According to GGA-PBE, monoclinic Ni4Pt (C2/m, No. 12) (AFM, alternating (010) planes) has a highest spin moment of any atom of 0.003 μ_B.

According to GGA-PBE, hexagonal GaFe6LuGe5 (P-6m2, No. 187) has a highest spin moment of any atom of 1.670 μ_B.

According to LDA, tetragonal CoMnAs (P4/nmm, No. 129) has a highest spin moment of any atom of 2.585 μ_B.

At the GGA-PBEsol level, cubic FeAgK2F6 (Fm-3m, No. 225) (with the lattice vectors of K2AgTlF6) shows a highest spin moment of any atom of 4.092 μ_B.